Simulation summary

According to r2SCAN+rVV10 with HSE06 band edges, the Ag(111)/fluorite-type CdF₂(111) interface has an electron Schottky barrier of 0.57 eV.
According to r2SCAN with HSE06 band edges, Bi on c-BN(110) (remark: this method failed its lab check) has an electron Schottky barrier of 2.11 eV and a hole Schottky barrier of 3.67 eV.
According to r2SCAN with HSE06 band edges, a ZrPd₃/AlGaN₂(000-1) Schottky junction (remark: this method failed its lab check) has an electron Schottky barrier of 1.98 eV and a hole Schottky barrier of 2.20 eV.
According to r2SCAN+rVV10 with HSE06 band edges, cubic AlP(110) with a tetragonal TaMoN(001) overlayer (remark: this method failed a lab check: a barrier's change between two metals on one substrate) has an electron Schottky barrier of 0.86 eV and a hole Schottky barrier of 1.40 eV.
According to r2SCAN+rVV10 with HSE06 band edges, trigonal Si₃N₄(10-10) with an orthorhombic V₆Si₅(011) overlayer (remark: this method failed a lab check: a barrier's change between two metals on one substrate) has an electron Schottky barrier of 3.77 eV and a hole Schottky barrier of 2.38 eV.
At the r2SCAN with hybrid band edges level, amorphous La0.7Al0.3O1.5 on InSb (remark: a learned potential made the glass; this method failed its lab check) shows a CBO (La₀.₇Al₀.₃O₁.₅ relative to InSb) of 3.241 eV and a VBO (barrier for holes) of 2.249 eV.
At the r2SCAN+rVV10 with HSE06 band edges level, monoclinic HgCdO₂(100) with an orthorhombic Ni₃B(001) overlayer (remark: this method failed a lab check: a barrier's change between two metals on one substrate) shows an electron Schottky barrier of 0.43 eV and a hole Schottky barrier of 1.42 eV.
At the r2SCAN with HSE06 band edges level, a PtZn/Si(001) Schottky junction (remark: this method failed its lab check) shows an electron Schottky barrier of 0.61 eV and a hole Schottky barrier of 0.51 eV.